DFT-HSE06 predicts that In substituting for Ga (4-fold site) in Y2Pt4Ga3Si (C222) (1 in 9) has a density of states within about 0.4 eV of the Fermi level of 0.312 states/eV per atom.
r2SCAN+rVV10 gives iron substituting for copper in ZrCuGa (Pnma) (1 in 8) a density of states within about 0.4 eV of the Fermi level of 0.602 states/eV per atom.
rVV10 predicts that a sheet of In6TeS2Se3 (Cm) (2 layers) has a cleavage energy of 0.34 J/m².
TM predicts that rhenium substituting for platinum (10-fold site) in Pt3Ge2 (Cmcm) (16.7% Re) has a density of states within about 0.4 eV of the Fermi level of 0.483 states/eV per atom.
DFT-PBEsol predicts that the (100) surface of EuAgSeF (P4/nmm) (10.2 Å film) has a mean distance to the nearest neighbour of 2.535 Å, a distance between the film's outermost nuclei of 8.326 Å and a shortest distance between two atoms of 2.342 Å.
r2SCAN+rVV10 gives aluminum substituting for gallium (4-fold site) in Ba2Au4ZnGa3 (C222) (1 in 9) a density of states within about 0.4 eV of the Fermi level of 0.505 states/eV per atom.
DFT-HSE06 predicts that a neutral Ti-on-Ru antisite in Ti3RuPd4 (P4/mmm) (32-atom cell) has a density of states within about 0.4 eV of the Fermi level of 0.418 states/eV per atom.
HSE06+D3 gives a sheet of MgAu2F8 (C2/m) (1 layer) an electron affinity of 5.46 eV.
DFT-PBEsol gives the neutral lithium vacancy (12-fold site) in Li10N3Br (P-6m2) (28-atom cell) a computed widest gap near the Fermi level of 1.177 eV and a computed gap between filled and empty levels of 0.041 eV.
DFT-HSE06 predicts that silicon substituting for aluminum (12-fold site) in Au7Al5 (C2/m) (1 in 15) has a substitution energy of 1.12 eV.
DFT-PBEsol gives the (11-20) facet of NiCu3Al (R3m) (7.8 Å film) a density of states within about 0.2 eV of the Fermi level of 0.562 states/eV per atom, a spin polarisation near the Fermi level of -18.43 % and a largest spin moment on one atom of 0.411 μB.
DFT-PBEsol predicts that TlSO2F (P21/m) has an energy of formation of -1.41 eV per atom.
DFT-PBEsol gives the (100) facet of Mg3IrCu (Cmcm) (8.9 Å film) a surface energy of 1.14 J/m².
DFT-r2SCAN gives the (111) facet of Hf6In2S (Fm-3m) (5.3 Å film) a surface energy of 1.94 J/m².
DFT-r2SCAN gives In2PSb (I-42d) a mean electron mass of 0.03 electron masses.
N12 predicts that LuY2Fe3Co6 (R-3m) has a density of states within about 0.4 eV of the Fermi level of 1.079 states/eV per atom, a spin polarisation near the Fermi level of -42.13 % and a largest spin moment on one atom of 2.386 μB.
DD-RSH-CAM gives iron substituting for aluminum (site 1 of 2) in CaAl2O4 (P2_1/m) (1 in 8) a computed widest gap near the Fermi level of 8.137 eV, a computed gap between filled and empty levels of 8.137 eV, a net spin moment of the cell of 5 μB and a largest spin moment on one atom of 4.373 μB.
DFT-HSE06 predicts that IrCu (P4/nmm) has a density of states within about 0.2 eV of the Fermi level of 0.418 states/eV per atom and a mean Fermi velocity of 4.631 10⁵ m/s.
DFT-r2SCAN predicts that the (101) surface of CrRh2 (I4/mmm) (12.9 Å film) has a density of states within about 0.2 eV of the Fermi level of 1.014 states/eV per atom.
DFT-HSE06 predicts that La4InGa3 (R-3m) has a computed band gap of 0.00 eV.
DFT-HSE06 predicts that rhenium substituting for niobium in hexagonal NbB2 (1 in 8) has a density of states within about 0.4 eV of the Fermi level of 0.290 states/eV per atom.
DFT-r2SCAN gives PdCu (R-3m) a lattice constant a of 2.707 Å and a lattice constant c of 12.64 Å.
DFT-r2SCAN gives the neutral arsenic vacancy (site 1 of 2) in Ga5As2Sb3 (Cm) (30-atom cell) a computed gap between filled and empty levels of 0.000 eV.
WC predicts that gold substituting for silver in AgTaCl6 (R-3) (1 in 4) has a computed widest gap near the Fermi level of 1.284 eV and a computed gap between filled and empty levels of 1.284 eV.